formula	space group	case	method	remark	result
clean (111) facet of Cu	-	reaction [I]* + Ru(EtCp)2 → EtCp* + [I]Ru(EtCp) (Ru(EtCp)2 = bis(ethylcyclopentadienyl)ruthenium) at a full inhibitor layer of iodoethane (bound by EtI → C2H5* + I*; 2.7 per nm²), less one molecule per cell,, simulation cell cross-section 1.48 nm²	r2SCAN+rVV10	an unconfirmed saddle	reacting Ru–I bond distance at the saddle point 3.12 Å; reacting ruthenium–carbon distance at the transition state, shortest of 5 2.19 Å; longest reacting Ru–C distance at the TS (of 5) 2.96 Å; reacting C–Cu bond distance at the saddle point 2.37 Å
the reaction Pt(MeCp)(CH3)3* → Pt(CH3)3* + (MeCp)* on Pt(111)	-	-	harmonic transition-state theory on rev-vdW-DF2	this method missed its lab check on barriers	log10(k_1/s⁻¹), forward step, T = 200 °C 8.1; log10(k_1/s⁻¹), forward step, T = 300 °C 8.9; log10(k_1/s⁻¹), forward step, T = 400 °C 9.5; log10 of the reverse reaction rate per site in s⁻¹ at unit coverages and 300 °C -10.5; log10 of the reaction probability per gas-surface collision at 300 °C 0.0
near-interfacial V_O defect with one S atom added, a-SiO2 on a-InGaZnO4, model #2	-	d_int = 5.7 Å (in a-SiO2, from interface #1)	HISS	one site in one model; shallow levels aren't counted	preferred charge state for a Fermi level at the valence band top of amorphous InGaZnO4 1 e; stable defect charge for the Fermi level at the bottom of the conduction band of amorphous InGaZnO4 0.00 e
the reaction AlH2(Me-amd)* → AlH2* + Me-amd* on Al/Co-terminated CoAl(110)	-	Me-amd: N,N'-dimethylacetamidinate	r2SCAN+rVV10//rev-vdW-DF2	this method puts whole depositions too far uphill; the slab's lower magnetic state isn't used	energy change of the surface reaction, each species adsorbed on its own 0.78 eV
(CH3)2NNH2* → CH3N(CH2)NH2* + H* on Mo(110) precovered with 1.8 CH2CHCHCH2/nm²	-	cell cross-section 1.12 nm^2	RPBE//rev-vdW-DF2	any barrier to entering the layer is left out	E_a,app (from the gas-phase reactant) 0.38 eV
P21/c monoclinic HfO2 doped with Si on 6.25% of cation sites, dopants filling adjacent cation planes in turn, planes normal to b of the polar phase	-	unstrained Hf30Si2O64 supercell	r2SCAN+rVV10	not checked against measurements	ε_∞ (mean) 4.49
Co(CH3NC(CH3)NCH2)(Me-amd) adsorbed on Co/Si-terminated CoSi(100)	-	Me-amd: N,N'-dimethylacetamidinate	RPBE//rev-vdW-DF2	the same calculation in rev-vdW-DF2 missed its lab check; some starts fell apart, so it may be short-lived	E_f (vs. Co(s), CH4(g), NH3(g), H2(g)) 10.48 eV
Mn at the (11-22)[1-100] symmetric tilt grain boundary in hcp Ru	-	one solute atom per 0.95 nm²	DFT (r2SCAN)	this method missed its lab check	E_seg,min (from a bulk Ru substitutional site, negative if bound) -0.18 eV
dangling bond of N3≡Si• type near the Si3N4 interface with both polar faces of GaN	-	5.1 Å into the amorphous Si3N4 from interface 2, the N face, (000-1), of GaN against Si3N4, total charge 0, reaction: among the atoms of Si-H + NH3, a step that breaks Si-H, Si-H and N-H and forms Si-H, Si-H and H-N	r2SCAN+rVV10	one path at one site in one model; not checked against measurements	reaction energy 0.00 eV
ZrCu2Cd	Fm-3m	r2SCAN-optimized geometry	LAK	-	ρ₀λ figure of merit in the constant-mean-free-path approximation 16.1 ×10⁻¹⁶ Ω m²
zinc-blende ZnS	F-43m	vacancy of S next to a vacancy of S, in its lowest form at each charge	DFT (r2SCAN)	not checked against measurements	relaxation volume ΔV_rel of the 0 charge state -31.6 Å3; min. slope of formation energy vs. (001) biaxial tensile strain across orientational variants of the defect, charge 0 106 meV/%; largest (most positive or least negative) strain derivative of the formation energy among defect orientations, (001) biaxial tension, q = 0 134 meV/%; minimum ∂E_form/∂ε over orientations, uniaxial tension along [110] with lateral relaxation, charge state 0 36 meV/%; strain sensitivity of the defect formation energy under [110] uniaxial tensile stress, signed maximum over orientations (q = 0) 100 meV/%
one adsorbed Ir atom at a B-type step (triangular microfacet) of Ir(111) with an alternating Ir–Ge step edge	-	-	r2SCAN+rVV10	the adatom is metastable, as it's lower once it enters or rearranges the surface; the added element's arrangement is assumed	adatom energy at the step bottom relative to the terrace -1.137 eV
w-CoO(0001) with a bridging OH density of 5.7 × 10¹⁴ cm⁻² (Co native oxide model)	-	reaction O-H* + Ru(EtCp)2 → O-Ru(EtCp)* + EtCpH (Ru(EtCp)2 = bis(ethylcyclopentadienyl)ruthenium) at a full inhibitor layer of acetylacetone (enol) (bound by Hacac + OH* → C5H7O2* + H2O; 2.8 per nm²), less one molecule per cell,, simulation cell cross-section 1.40 nm²	rev-vdW-DF2//r2SCAN+rVV10	not checked against measurements; its electronic state is in doubt; other bonds change too; this method nearly closes the oxide's gap	ΔE, separated reactants → separated products 2.06 eV
CoCp2 adsorbed on a free sheet of graphene	-	coverage 0.77 per nm², intact	r2SCAN+rVV10	-	distortion energy of the surface on adsorption 0.00 eV; adsorbate distortion energy 0.02 eV; interaction energy (E_int) of the distorted fragments, adsorbate and surface -0.59 eV; nonlocal vdW term of the adsorption energy -0.35 eV
fivefold-coordinated site on the α-AlF3 (01-12) surface	-	reaction Al(acac)* + F* + Hacac(g) → Al(acac)2* + HF(g) at a top Al atom (originally bonded to 5 F), 1.92 nm^2 surface supercell	r2SCAN+rVV10	not checked against measurements; a state may be metastable	reaction energy for uptake of the ligand 0.32 eV
RhBe	Pm-3m	-	PBEsol + Boltzmann transport	the same calculation in r2SCAN missed its lab check	ρ_ph(295 K) 5.94 uOhm cm; ρ_ph(373 K) 7.72 uOhm cm; ρ_ph(673 K) 13.8 uOhm cm
interstitial C at the Σ11 (113)[1-10] symmetric tilt grain boundary in L12 Al3Sc	-	one solute atom per 1.11 nm²	DFT (PBEsol)	not checked against measurements	segregation energy at the most stable site, relative to an interstitial site in bulk Al3Sc (negative = favourable) -0.41 eV
substitutional fluorine on the oxygen site in an orthorhombic Hf0.5Zr0.5O2 capacitor with TiN(111) top and bottom electrodes	-	1.4 angstrom from the electrode's outer atomic plane at interface no. 2, bonding partners 2 Hf and 3 Ti, 6.3×10¹³ per square centimetre	DFT (r2SCAN)	one site in one model; the defect moves or rebonds away from this site; not checked against measurements	formation energy at the Fermi energy of the electrode, using F2 and O2 molecules as chemical potential references 0.99 eV
amorphous gallium zinc oxide (Ga:Zn = 1:1 in atomic ratio) with interstitial oxygen	-	at a site where it rests at charge 0 as a peroxide ion, with O bonded to Zn at 1.99 Å, Ga at 2.01 Å, and O bonded to Ga at 1.89 Å, Fermi level at the conduction band minimum, against ½O2	HSE06 (relaxed in HSE06)	a learned potential made the glass; not checked against measurements, and a related check on crystals missed; one site in one model	E_form, charge state 0 1.02 eV
Zn0.67Mg0.33O (wurtzite), Ge content 2.08% of cation sites, compensating cation vacancies 2.08% of cation sites	-	σ = 0, Zn30Mg16GeO48 SQS (one configuration), homogeneous P reversal, wurtzite → h-BN-like → inverted wurtzite	DFT (PBEsol)	not checked against measurements	polarization switching barrier 45.0 meV per formula unit; energy difference between the reversed and initial states at fixed dopant positions 4.4 meV per formula unit; spontaneous polarisation along c, taken as half the switched charge 80.8 μC cm⁻²
α-Al2O3	R-3c	P_Al center, q = +2, defect density 1×10²⁰ cm⁻³, without phonon-carrier scattering, orientational average	r2SCAN + T-matrix and Boltzmann transport	this method missed its lab check on dopants that give free carriers; the defect's scattering is probably a little low	LTC at room temperature with a 20 nm boundary MFP 11.7 W/m·K; LTC at room temperature with a 100 nm boundary MFP 19.6 W/m·K; LTC at room temperature with a 1000 nm boundary MFP 29.4 W/m·K
HfZrO4	Pc	(N_O–Al_Zr) defect complex, ordered alloy, lowest-energy configuration for each charge state	hybrid DFT (HSE06)	the supercell may bias an open shell's anisotropy; not checked against measurements	change in defect formation energy at -1.5% volumetric strain under hydrostatic deformation, charge state +3, Fermi level at the VBM 29 meV; change in defect formation energy at +1.5% volumetric strain under hydrostatic deformation, charge state +3, Fermi level at the VBM -51 meV; change in defect formation energy at -2% biaxial strain in the (001) plane for charge state +3, with the Fermi level at the VBM 89 meV; change in defect formation energy at +2% biaxial strain in the (001) plane for charge state +3, with the Fermi level at the VBM -210 meV; ΔE_f (q = +3, E_F = E_VBM) at -1% strain under uniaxial stress along [100] 60 meV; ΔE_f (q = +3, E_F = E_VBM) at +1% strain under uniaxial stress along [100] -55 meV
wurtzite GaN with Zn on 12.5% of the cation sites and Sn on 12.5% of the cation sites	-	stress-free, one quasi-random Ga36Zn6Sn6N48 cell	r2SCAN+rVV10	-	ECN(N) 3.9; mean interatomic distance from N to its bonded neighbors 1.969 Å
GaN(0001), with H on three in four of the top Ga atoms	-	surface N atom (bonded to 4 Ga; 0.8 Å below the surface's top heavy atom; N-Ga 1.88 to 1.99 Å; one of 9 alike)	r2SCAN on r2SCAN+rVV10 geometries	the slab has an unscreened polarization field	N Bader charge (ground state) -1.59 e; net Bader charge of the core-ionized nitrogen atom, core-hole charge included -1.34 e